α-quartz silica (No. 154), defect pair of N at the O position and As at the Si position, charge -1, spin 1/2, about C1 symmetry, nucleus: As with 1 N at 1.70 Å and 3 O at 1.80 to 1.95 Å, part of the defect and with the most spin by HSE06 (remark: this charge is never the stable one; the isotropic part lacks core polarization; in a test radical the isotropic part was over 25% off the all-electron value) → ⁷⁵As isotropic hyperfine coupling constant a_iso 3665 MHz, b(⁷⁵As) (anisotropic hf term, A∥ = a + 2b) 103 MHz
isolated neutral As–Sr atom pair, pair energy minus the sum of the isolated-atom energies, lowest state found by scalar-relativistic MP2 (remark: not checked against measurements) → interatomic potential at 0.4 Å 3786.1 eV, interatomic potential at 0.45 Å 2702.5 eV, interatomic potential at 0.5 Å 1997.9 eV, interatomic potential at 0.6 Å 1106.9 eV, interatomic potential at 0.7 Å 622.0 eV, interatomic potential at 0.8 Å 376.0 eV
InGaZnO4 (P2/m), Al on Ga's site next to a vacancy of Ga, Ga and Zn ordered in rows, charge -2, spin 1/2, about Cs symmetry, nucleus: In with 6 O at 2.16 to 2.24 Å, 3.08 Å from the atom with the most spin by r²SCAN on HSE06 geometries (remark: the isotropic part lacks core polarization) → ¹¹⁵In isotropic hyperfine constant -11.1 MHz, ¹¹⁵In anisotropic HF coupling A_aniso (A∥ = A_iso + 2A_aniso) -0.54 MHz
product complex of the gas-phase silylation Ir(EtCp)(chd) + SiH4 → Ir(SiH3)(chd) + EtCpH, singlet; EtCpH: 1-ethylcyclopentadiene, chd: 1,3-cyclohexadiene by ωB97X-D3(BJ) → S − ΣS(free reactants) at 298 K, 1 bar -165.2 J/(mol K), sum of Hirshfeld charges on the atoms of the first reactant 0.11 e
ZnMe2 adsorbed on amorphous HfO2 with 6.7 OH per nm², coverage 0.84 per nm², intact by rev-vdW-DF2//r²SCAN+rVV10 (remark: not checked against measurements; one small patch, and a learned potential made the glass) → electronic adsorption energy ΔE_ads, exothermic negative -0.57 eV
bare Ru(0001) surface, inhibitor layer of hexafluoroacetylacetone (enol) (bound by Hhfac → C5HO2F6* + ½ H2), A = 1.57 nm², θ = 0.6 molecules nm⁻² by r²SCAN+rVV10 → work function (WF) 5.33 eV
cubic strontium titanate (No. 221), Cu at the Sr position by r2SCAN → shortest Cu–O bond length, q = +1 1.84 angstrom, displacement of Cu from the lattice site in charge state +1 1.41 angstrom, shortest Cu–O bond length, q = 0 1.95 angstrom, displacement of Cu from the lattice site in charge state 0 1.30 angstrom, shortest Cu–O bond length, q = -1 1.98 angstrom, displacement of Cu from the lattice site in charge state -1 0.93 angstrom
the gas-phase dissociative electron attachment e⁻ + NbO2 → NbO + O⁻ by CCSD(T)//ωB97X-D3(BJ) (remark: not checked against measurements; some of this molecule's thresholds have a large triples correction) → reaction threshold energy from thermochemistry at 0 K 5.25 eV